DFT (r2SCAN) predicts that interstitial Ti in GeSi3 (space group P-4m2) (an ordered alloy) (remark: may be far off, from a poor partition) has a Bader charge of the Ti atom in charge state +2 of 1.21 e, a Bader charge of the Ti atom in charge state +1 of 1.12 e and a Bader charge of the Ti atom in charge state 0 of 1.08 e.

DFT (r2SCAN) predicts that Ti on La's site in hexagonal La2O3 (space group P-3m1) has a Bader charge of the Ti atom in charge state +1 of 2.21 e, a Bader charge of the Ti atom in charge state 0 of 1.92 e, a Bader charge of the Ti atom in charge state -2 of 1.23 e, a Bader charge of the Ti atom in charge state -4 of 0.89 e and a Bader charge of the Ti atom in charge state -5 of 0.77 e.

DFT (r2SCAN) gives titanium incorporated on the magnesium sublattice in magnesium monoxide a Bader charge of the Ti atom in charge state +2 of 2.33 e, a Bader charge of the Ti atom in charge state +1 of 1.97 e and a Bader charge of the Ti atom in charge state 0 of 1.48 e.

DFT (r2SCAN) predicts that Ti on Al's site in zinc-blende AlP (space group F-43m) has a Bader charge of the Ti atom in charge state +1 of 1.65 e, a Bader charge of the Ti atom in charge state 0 of 1.53 e and a Bader charge of the Ti atom in charge state -1 of 1.34 e.

r²SCAN+rVV10 predicts that a top Ti atom (originally bonded to 5 O) carrying 1 HCOO (the surface has 1 H on its O atoms) on bare r-TiO2(110) (r = rutile) (1.15 nm² cell) (remark: sensitive to the slab's thickness) has a net Bader charge on the Ti atom of 2.38 e, a combined Bader charge of the ligands of -0.64 e, a distance the Ti atom is displaced outwards of 0.16 angstrom, a shortest Ti–surface bond length of 1.93 angstrom and a remaining surface coordination of the Ti atom, ligands excluded of 5.

DFT (r2SCAN) gives titanium incorporated on the silicon sublattice in 4H-carborundum (on the 2a site with 4 C neighbours at a mean 1.88 Å) a Bader charge of the Ti atom in charge state 0 of 1.83 e.

hybrid DFT (HSE06) predicts that Ti_Mo in free-standing monolayer 2H-MoTe2 (remark: such sites, shapes and spins missed their lab check) has a Bader charge of the Ti atom in charge state -1 of 1.43 e, a N_↑ − N_↓ (q = -2) of 0.0 μ_B, a nearest-neighbour Ti–Te distance in charge state -2 of 2.72 angstrom and a Bader charge of the Ti atom in charge state -2 of 1.43 e.

r²SCAN+rVV10 predicts that interstitial titanium in rhombohedral diantimony tritelluride (space group No. 166) has a Bader charge of the Ti atom in charge state +3 of 1.41 e.

DFT (r2SCAN) gives interstitial titanium in B-diniobium pentoxide (remark: this charge state isn't settled) a Bader charge of the Ti atom in charge state +2 of 2.16 e.

DFT (r2SCAN) gives Ti on Sc's site in cubic Sc2O3 (space group Ia-3) (on the 8a site with 6 O neighbours at a mean 2.12 Å) a Bader charge of the Ti atom in charge state +1 of 2.36 e, a Bader charge of the Ti atom in charge state 0 of 2.03 e and a Bader charge of the Ti atom in charge state -1 of 1.70 e.

DFT (r2SCAN) gives interstitial Ti in Cu2O (space group Pn-3m) a Bader charge of the Ti atom in charge state +3 of 1.91 e and a Bader charge of the Ti atom in charge state +2 of 1.96 e.

DFT (r2SCAN) gives interstitial titanium in polar orthorhombic hafnium(IV) oxide (space group No. 29) a Bader charge of the Ti atom in charge state +4 of 2.25 e, a Bader charge of the Ti atom in charge state +3 of 1.95 e, a Bader charge of the Ti atom in charge state +2 of 1.62 e, a Bader charge of the Ti atom in charge state +1 of 1.38 e, a Bader charge of the Ti atom in charge state 0 of 1.13 e and a Bader charge of the Ti atom in charge state -2 of 0.92 e.

DFT (r2SCAN) predicts that titanium incorporated on the tantalum sublattice in B-ditantalum pentoxide (remark: this charge state isn't settled) has a Bader charge of the Ti atom in charge state +1 of 2.33 e.

DFT (r2SCAN) predicts that interstitial titanium in rhombohedral lanthanum aluminium oxide (space group No. 167) (remark: this charge state isn't settled) has a Bader charge of the Ti atom in charge state +2 of 1.61 e.

DFT (r2SCAN) gives interstitial titanium in zinc monoselenide a Bader charge of the Ti atom in charge state +4 of 1.66 e, a Bader charge of the Ti atom in charge state +3 of 1.52 e, a Bader charge of the Ti atom in charge state +2 of 1.34 e and a Bader charge of the Ti atom in charge state +1 of 1.09 e.

DFT (r2SCAN) predicts that titanium incorporated on the aluminum sublattice in monoclinic ScAl7N8 (space group No. 8) (an ordered alloy, on the 2a site with 4 N neighbours at a mean 1.91 Å) has a Bader charge of the Ti atom in charge state +1 of 2.06 e, a Bader charge of the Ti atom in charge state 0 of 1.79 e and a Bader charge of the Ti atom in charge state -1 of 1.49 e.

DFT (r2SCAN) gives Ti on Ga's site in wurtzite GaN (space group P63mc) a Bader charge of the Ti atom in charge state +1 of 2.06 e.

DFT (r2SCAN) gives titanium incorporated on the lithium sublattice in LiNbO3-type lithium metatantalate (remark: this charge state isn't settled) a Bader charge of the Ti atom in charge state +1 of 1.84 e.

DFT (r2SCAN) predicts that titanium incorporated on the aluminum sublattice in aluminium nitride has a Bader charge of the Ti atom in charge state +1 of 2.06 e, a Bader charge of the Ti atom in charge state 0 of 1.79 e and a Bader charge of the Ti atom in charge state -1 of 1.45 e.

DFT (r2SCAN) predicts that Ti on Y's site in YAl3N4 (space group Cm) (an ordered alloy) has a Bader charge of the Ti atom in charge state +1 of 2.02 e.

hybrid DFT (HSE06) gives Ti_W in free-standing monolayer 2H-WS2 (remark: such sites, shapes and spins missed their lab check) a Bader charge of the Ti atom in charge state -1 of 1.69 e, a N_↑ − N_↓ (q = -2) of 0.0 μ_B, a nearest-neighbour Ti–S distance in charge state -2 of 2.40 angstrom and a Bader charge of the Ti atom in charge state -2 of 1.69 e.

DFT (r2SCAN) gives a substitutional titanium dopant in elemental silicon (remark: may be far off, from a poor partition) a Bader charge of the Ti atom in charge state 0 of 1.28 e.

r²SCAN+rVV10 predicts that interstitial titanium in 3R-moly disulfide (space group No. 160) (remark: this charge state isn't settled) has a Bader charge of the Ti atom in charge state +1 of 1.48 e and a Bader charge of the Ti atom in charge state 0 of 1.51 e.

DFT (r2SCAN) predicts that titanium incorporated on the niobium sublattice in rhombohedral lithium metaniobate (space group No. 161) (remark: this charge state isn't settled) has a Bader charge of the Ti atom in charge state +3 of 2.27 e, a Bader charge of the Ti atom in charge state +2 of 2.29 e and a Bader charge of the Ti atom in charge state -1 of 2.34 e.